Computed values

TiNb in Cmmm, (100) surface, 6.5 Å film / GGA-PBE / surface energy: 1.97 J/m^2
Hg₂SeTe (11-20) in R3m, #160, 6.7 Å film / GGA-PBEsol / surface energy: 0.19 J/m^2
InGaAl₂P₄ (11-20) in R3m, #160, 7.9 Å film / r²SCAN (remark: doubtful: it includes the strain energy of another functional's geometry) / surface energy: 0.86 J/m^2
K₄ZnP₂ (11-20) in R-3m, #166, 8.4 Å film / PET-OMat-S (machine-learned potential) / surface energy: 0.28 J/m^2
KNaTe in Pnma, (001) surface, 9.4 Å film / BLYP / surface energy: 0.25 J/m^2
lithium metasilicate (110) in Cmc2₁, #36, 13.7 Å film / LDA / surface energy: 1.82 J/m^2
TiAl2 in Cmmm, (010) surface, 12.1 Å film / LDA (remark: doubtful: it includes the strain energy of another functional's geometry) / surface energy: 1.92 J/m^2
bismuth antimonide (11-20) in R3m, #160, 8.8 Å film / PBE+D3(BJ) (remark: doubtful: it includes the strain energy of another functional's geometry) / surface energy: 0.53 J/m^2